the cyclic surface species cyclo[CH(SiH)CHCHCHCH] on the mixed silicon/titanium-terminated Ti5Si3(0001) face was studied in RPBE//rev-vdW-DF2 (remark: the same calculation in rev-vdW-DF2 missed its lab check; the program warned about an electronic state; some starts fell apart, so it may be short-lived), where its formation energy E_f with respect to gaseous SiH4, CH4 and H2 equals 6.22 eV.

Within optB88-vdW//rev-vdW-DF2, *CH3OH → *CH3O + *H on Ru(10-15) predosed with oxygen to 8.9 atoms nm⁻² (cell cross-section 1.35 nm^2) (remark: not checked against measurements; the layer rearranges into a higher form than its reference, and a lower one may exist; the search may have missed a lower arrangement of the layer) is found to have a reaction energy relative to isolated adsorbed species, without coadsorbate interactions of 0.37 eV.

An O atom (bonded to 3 In and 1 Zn at 2.02 to 2.39 Å) in amorphous In-Zn oxide (In:Zn = 1:1) (defect-free, quenched sample 7) was studied in DFT-r2SCAN (remark: such values missed their lab check; a learned potential made the glass), where its oxygen-17 quadrupolar coupling C_Q equals -2.39 MHz and its EFG asymmetry parameter η equals 0.18.

A Cl atom (bonded to Al, and to Al of the surface) of intact adsorbed AlMe2Cl on AlN(0001) surface with three F atoms per four surface Al atoms (coverage 1.00 × 10¹⁴ cm⁻²) was studied in PBEsol ΔSCF on r2SCAN+rVV10 geometries (remark: its lab check passed, but had no case like this; the slab has an unscreened polarization field; the slab's own field lowers the top's lines by roughly 0.55 eV against the substrate's; at best metastable, as a reacted form is lower; a bond of the surface opens), where its binding energy Eb of the chlorine 2p3/2 level with respect to the vacuum level of the surface without adsorbates (calibrated to one measured line) equals 206.17 eV.